Computed values

DFT-r2SCAN gives SrAu2GaSi (P4/nmm) a volume of 21.2 Å³ per atom.